First-principles data

1. Ni₂Fe₂Co₃ (Cm): EAM (force field) average volume per atom 11.2 Å3/atom
2. Pd₂Au₃CuSn₆ (C2/m): PET-OMat-S (machine-learned potential) average volume per atom 22.0 Å3/atom
3. K₂RuBr₆ (C2/m): HSE06 hybrid DFT average volume per atom 32.3 Å3/atom
4. Sr₂GeO₄ (P2₁/c): GGA-PBEsol average volume per atom 14.7 Å3/atom
5. Ti₂RhN (R3̄m): GGA-PBEsol average volume per atom 12.0 Å3/atom
6. In2Ga3As4Sb (I-4m2): r2SCAN meta-GGA average volume per atom 26.2 Å3/atom
7. Mg2GeSe4 (Fd-3m): CAM-B3LYP average volume per atom 22.8 Å3/atom
8. K₂HfH₆ (P6̄2m): SevenNet-l3i5 (machine-learned potential) average volume per atom 12.4 Å3/atom
9. MnPt₄Co₄ (I4/mmm): r2SCAN meta-GGA average volume per atom 13.4 Å3/atom
10. KRhSe2 (P-3m1): r2SCAN+rVV10 average volume per atom 22.7 Å3/atom
11. Au₈InSn₂ (C2/m): GGA-PBEsol average volume per atom 18.6 Å3/atom
12. Sc₅Pt₄Zn (P4/mmm): r2SCAN+rVV10 average volume per atom 17.6 Å3/atom